formula; symmetry; functional; remark; formation energy from the elements [eV atom⁻¹]
In3Ga3P4As2; P3m1; r2SCAN; -; -0.39
Y2Rh2Sb; Immm; HSE06; doubtful: it includes the strain energy of another functional's geometry; -1.13
zinc-blende InBi; -; PBEsol; -; 0.06
Ag2 Se2 Sr1; P-3m1; SCAN; -; -0.98
Li1 N1 O1 Zr1; P-6m2; MACE-MPA-0 (machine-learned potential); -; -2.10
Al1 Ca1 Pt1 Sr1; R3m; PBEsol; -; -0.63
Ag1 Cu1 Sn2; P4/mmm; HSE06; -; 0.14
YSc2In3TeS5; Cm; PBEsol; -; -1.29